DFT results

## P42/mnm GeO2(110) on Pmc21 AlInN2(010) [wurtzite (10-10)]
r2SCAN+rVV10 with HSE06 band edges results
valence band step from AlInN2 to GeO2: -3.10 eV
conduction band step from AlInN2 to GeO2: -1.87 eV

## tetragonal WO3(001)/tetragonal SnO(001) heterostructure
r2SCAN+rVV10 with HSE06 band edges results
valence band step from SnO to WO3: -2.00 eV
conduction band step from SnO to WO3: -0.579 eV

## half-Heusler LiZnP(110)/cubic BaSnO3(110) heterostructure
r2SCAN+rVV10 with HSE06 band edges results
valence band step from BaSnO3 to LiZnP: 3.01 eV
conduction band step from BaSnO3 to LiZnP: 2.28 eV

## γ-AgI(100)/cubic ScAuSn(100) heterostructure, fit 3
r2SCAN+rVV10 with HSE06 band edges results
valence band step from ScAuSn to AgI: -2.21 eV
conduction band step from ScAuSn to AgI: -0.0913 eV

## Fm-3m Li2Te(110) on F-43m Li2AgSb(110)
r2SCAN+rVV10 with HSE06 band edges results
valence band step from Li2AgSb to Li2Te: -2.37 eV
conduction band step from Li2AgSb to Li2Te: -0.111 eV

## scheelite CaWO4(001)/tetragonal SrWO4(001) heterostructure
r2SCAN+rVV10 with HSE06 band edges results
valence band step from SrWO4 to CaWO4: 0.0613 eV
conduction band step from SrWO4 to CaWO4: -0.307 eV

## cubic CaO(100)/tetragonal Ba2PbO4(001) heterostructure
r2SCAN+rVV10 with HSE06 band edges results
valence band step from Ba2PbO4 to CaO: 0.148 eV
conduction band step from Ba2PbO4 to CaO: 3.05 eV

## cubic ZnS(110)/rhombohedral Y6WO12(01-12) heterostructure
r2SCAN+rVV10 with HSE06 band edges results
valence band step from Y6WO12 to ZnS: 1.68 eV
conduction band step from Y6WO12 to ZnS: 0.665 eV

## rhombohedral RbYS2(10-14)/cuprite Cu2O(110) heterostructure
r2SCAN+rVV10 with HSE06 band edges results
valence band step from Cu2O to RbYS2: -1.10 eV
conduction band step from Cu2O to RbYS2: 0.164 eV

## tetragonal YPO4(100)/zircon-type TbVO4(100) heterostructure
r2SCAN+rVV10 with HSE06 band edges results
remark: 4f levels left out
valence band step from TbVO4 to YPO4: 0.0103 eV
conduction band step from TbVO4 to YPO4: 3.43 eV

## cubic ZnSe(110)/chalcopyrite AgAlTe2(101) heterostructure
r2SCAN+rVV10 with HSE06 band edges results
valence band step from AgAlTe2 to ZnSe: -0.628 eV
conduction band step from AgAlTe2 to ZnSe: -0.248 eV

## trigonal MgI2(0001)/cubic GeTe(111) heterostructure
r2SCAN+rVV10 with HSE06 band edges results
valence band step from GeTe to MgI2: -2.62 eV
conduction band step from GeTe to MgI2: 1.24 eV